First-principles data

compound & symmetry & functional & lowest optical phonon at the zone centre (negative if imaginary) [cm⁻¹] & mean electronic relative permittivity & mean lattice thermal conductivity at 300 K [W/(m K)] & lattice thermal conductivity across the c axis at 300 K [W/(m K)] & lattice thermal conductivity along the c axis at 300 K [W/(m K)] & mean lattice thermal conductivity at 300 K with a single isotope of each element [W/(m K)] \\
\hline
Bi$_{2}$ScAlO$_{6}$ & R-3 & DFT (PBEsol) & 96.20 & 6.487 & 3.339 & 3.268 & 3.482 & 3.339 \\